DFT results

Calculations on the Mg + Re system (two neutral atoms in free space) (lowest electronic state found, head-on collision, by centre-of-mass energy) with scalar-relativistic PBE0 (remark: not checked against measurements) yield a distance of closest approach at 300 eV of 0.769 Å, a distance of closest approach at 1000 eV of 0.543 Å and a distance of closest approach at 3000 eV of 0.3754 Å.

With scalar-relativistic LDA, we obtain for the Be + Ir system (two neutral atoms in free space) (lowest electronic state found, head-on collision, by centre-of-mass energy) (remark: not checked against measurements) a distance of closest approach at 300 eV of 0.582 Å, a distance of closest approach at 1000 eV of 0.3907 Å and a distance of closest approach at 3000 eV of 0.2505 Å.

With scalar-relativistic r2SCAN, we obtain for the Kr + Pd system (two neutral atoms in free space) (lowest electronic state found, head-on collision, by centre-of-mass energy) (remark: not checked against measurements) a distance of closest approach at 1000 eV of 0.658 Å and a distance of closest approach at 3000 eV of 0.4682 Å.

With scalar-relativistic CCSD(T), we obtain for the Ne + Os system (two neutral atoms in free space) (lowest electronic state found, head-on collision, by centre-of-mass energy) (remark: not checked against measurements; lacks spin-orbit coupling, which matters here) a distance of closest approach at 1 eV of 2.132 Å, a distance of closest approach at 3 eV of 1.798 Å, a distance of closest approach at 10 eV of 1.480 Å, a distance of closest approach at 30 eV of 1.221 Å and a distance of closest approach at 100 eV of 0.955 Å.

With scalar-relativistic PBE0, we obtain for the Fe + Rh system (two neutral atoms in free space) (lowest electronic state found, head-on collision, by centre-of-mass energy) (remark: not checked against measurements) a distance of closest approach at 1000 eV of 0.601 Å and a distance of closest approach at 3000 eV of 0.4238 Å.

With scalar-relativistic Hartree-Fock, we obtain for the Si + Sc system (two neutral atoms in free space) (lowest electronic state found, head-on collision, by centre-of-mass energy) (remark: not checked against measurements) a distance of closest approach at 1000 eV of 0.4359 Å and a distance of closest approach at 3000 eV of 0.2789 Å.

With scalar-relativistic CCSD(T), we obtain for the Y + La system (two neutral atoms in free space) (lowest electronic state found, head-on collision, by centre-of-mass energy) (remark: not checked against measurements) a distance of closest approach at 1000 eV of 0.707 Å.

Calculations on the As + Sr system (two neutral atoms in free space) (lowest electronic state found, head-on collision, by centre-of-mass energy) with scalar-relativistic LDA (remark: not checked against measurements) yield a distance of closest approach at 1 eV of 2.012 Å, a distance of closest approach at 3 eV of 1.890 Å, a distance of closest approach at 10 eV of 1.664 Å, a distance of closest approach at 30 eV of 1.402 Å, a distance of closest approach at 100 eV of 1.110 Å and a distance of closest approach at 300 eV of 0.846 Å.

With scalar-relativistic ωB97M-V, we obtain for the H + Zr system (two neutral atoms in free space) (lowest electronic state found, head-on collision, by centre-of-mass energy) (remark: not checked against measurements) a distance of closest approach at 1000 eV of 0.1811 Å and a distance of closest approach at 3000 eV of 0.0960 Å.

With scalar-relativistic Hartree-Fock, we obtain for the Al + P system (two neutral atoms in free space) (lowest electronic state found, head-on collision, by centre-of-mass energy) (remark: not checked against measurements) a distance of closest approach at 1 eV of 1.821 Å, a distance of closest approach at 3 eV of 1.687 Å, a distance of closest approach at 10 eV of 1.449 Å, a distance of closest approach at 30 eV of 1.168 Å, a distance of closest approach at 100 eV of 0.840 Å and a distance of closest approach at 300 eV of 0.608 Å.

With scalar-relativistic Hartree-Fock, we obtain for an isolated pair of neutral O and K atoms (lowest electronic state found, head-on collision, by centre-of-mass energy) (remark: not checked against measurements) a distance of closest approach at 1 eV of 1.688 Å, a distance of closest approach at 3 eV of 1.564 Å, a distance of closest approach at 10 eV of 1.269 Å, a distance of closest approach at 30 eV of 0.988 Å, a distance of closest approach at 100 eV of 0.753 Å and a distance of closest approach at 300 eV of 0.561 Å.

Calculations on an isolated pair of neutral Se and Xe atoms (lowest electronic state found, head-on collision, by centre-of-mass energy) with scalar-relativistic r2SCAN (remark: not checked against measurements) yield a distance of closest approach at 1 eV of 2.341 Å, a distance of closest approach at 3 eV of 2.067 Å, a distance of closest approach at 10 eV of 1.792 Å, a distance of closest approach at 30 eV of 1.525 Å, a distance of closest approach at 100 eV of 1.210 Å and a distance of closest approach at 300 eV of 0.933 Å.

With scalar-relativistic LDA, we obtain for the Ti + In system (two neutral atoms in free space) (lowest electronic state found, head-on collision, by centre-of-mass energy) (remark: not checked against measurements) a distance of closest approach at 1 eV of 1.982 Å, a distance of closest approach at 3 eV of 1.864 Å, a distance of closest approach at 10 eV of 1.642 Å, a distance of closest approach at 30 eV of 1.386 Å, a distance of closest approach at 100 eV of 1.093 Å and a distance of closest approach at 300 eV of 0.833 Å.

With scalar-relativistic PBE0, we obtain for a neutral Ga atom interacting with a second neutral Ga atom in vacuum (lowest electronic state found, head-on collision, by centre-of-mass energy) (remark: not checked against measurements) a distance of closest approach at 1 eV of 1.849 Å, a distance of closest approach at 3 eV of 1.721 Å, a distance of closest approach at 10 eV of 1.502 Å, a distance of closest approach at 30 eV of 1.262 Å, a distance of closest approach at 100 eV of 1.005 Å and a distance of closest approach at 300 eV of 0.795 Å.

Calculations on the Mn + Re system (two neutral atoms in free space) (lowest electronic state found, head-on collision, by centre-of-mass energy) with scalar-relativistic ωB97M-V (remark: not checked against measurements; lacks spin-orbit coupling, which matters here) yield a distance of closest approach at 1 eV of 2.076 Å, a distance of closest approach at 3 eV of 1.765 Å, a distance of closest approach at 10 eV of 1.467 Å, a distance of closest approach at 30 eV of 1.269 Å and a distance of closest approach at 100 eV of 1.047 Å.

Calculations on the Cl + Nb system (two neutral atoms in free space) (lowest electronic state found, head-on collision, by centre-of-mass energy) with scalar-relativistic CCSD(T) (remark: not checked against measurements; less sure, as one determinant describes the pair poorly) yield a distance of closest approach at 1 eV of 1.717 Å, a distance of closest approach at 3 eV of 1.654 Å and a distance of closest approach at 10 eV of 1.510 Å.

With scalar-relativistic r2SCAN, we obtain for the B + Ni system (two neutral atoms in free space) (lowest electronic state found, head-on collision, by centre-of-mass energy) (remark: not checked against measurements) a distance of closest approach at 1 eV of 1.223 Å, a distance of closest approach at 3 eV of 1.165 Å, a distance of closest approach at 10 eV of 1.038 Å, a distance of closest approach at 30 eV of 0.871 Å, a distance of closest approach at 100 eV of 0.677 Å and a distance of closest approach at 300 eV of 0.501 Å.

Calculations on the H + F system (two neutral atoms in free space) (lowest electronic state found, head-on collision, by centre-of-mass energy) with scalar-relativistic ωB97M-V (remark: not checked against measurements) yield a distance of closest approach at 1 eV of 0.609 Å, a distance of closest approach at 3 eV of 0.582 Å, a distance of closest approach at 10 eV of 0.519 Å, a distance of closest approach at 30 eV of 0.4233 Å, a distance of closest approach at 100 eV of 0.2944 Å and a distance of closest approach at 300 eV of 0.1784 Å.

Calculations on the Ca + Ir system (two neutral atoms in free space) (lowest electronic state found, head-on collision, by centre-of-mass energy) with scalar-relativistic ωB97M-V (remark: not checked against measurements; lacks spin-orbit coupling, which matters here) yield a distance of closest approach at 1 eV of 1.756 Å, a distance of closest approach at 3 eV of 1.659 Å, a distance of closest approach at 10 eV of 1.498 Å, a distance of closest approach at 30 eV of 1.309 Å and a distance of closest approach at 100 eV of 1.068 Å.

Calculations on the Cl + Cs system (two neutral atoms in free space) (lowest electronic state found, head-on collision, by centre-of-mass energy) with scalar-relativistic MP2 (remark: not checked against measurements) yield a distance of closest approach at 1 eV of 2.036 Å, a distance of closest approach at 3 eV of 1.948 Å, a distance of closest approach at 10 eV of 1.750 Å, a distance of closest approach at 30 eV of 1.476 Å, a distance of closest approach at 100 eV of 1.161 Å and a distance of closest approach at 300 eV of 0.862 Å.

Calculations on an isolated pair of neutral Rh and Sb atoms (lowest electronic state found, head-on collision, by centre-of-mass energy) with scalar-relativistic MP2 (remark: not checked against measurements) yield a distance of closest approach at 30 eV of 1.465 Å and a distance of closest approach at 100 eV of 1.216 Å.

With scalar-relativistic Hartree-Fock, we obtain for the H + Lu system (two neutral atoms in free space) (lowest electronic state found, head-on collision, by centre-of-mass energy) (remark: not checked against measurements) a distance of closest approach at 1 eV of 1.314 Å, a distance of closest approach at 3 eV of 1.211 Å, a distance of closest approach at 10 eV of 1.004 Å, a distance of closest approach at 30 eV of 0.769 Å, a distance of closest approach at 100 eV of 0.538 Å and a distance of closest approach at 300 eV of 0.3631 Å.

Calculations on the Y + Sb system (two neutral atoms in free space) (lowest electronic state found, head-on collision, by centre-of-mass energy) with scalar-relativistic PBE0 (remark: not checked against measurements) yield a distance of closest approach at 1 eV of 2.105 Å, a distance of closest approach at 3 eV of 2.011 Å, a distance of closest approach at 10 eV of 1.809 Å, a distance of closest approach at 30 eV of 1.544 Å, a distance of closest approach at 100 eV of 1.228 Å and a distance of closest approach at 300 eV of 0.949 Å.

Calculations on the K + W system (two neutral atoms in free space) (lowest electronic state found, head-on collision, by centre-of-mass energy) with scalar-relativistic ωB97M-V (remark: not checked against measurements; lacks spin-orbit coupling, which matters here) yield a distance of closest approach at 1 eV of 2.174 Å, a distance of closest approach at 3 eV of 1.961 Å, a distance of closest approach at 10 eV of 1.662 Å, a distance of closest approach at 30 eV of 1.385 Å and a distance of closest approach at 100 eV of 1.086 Å.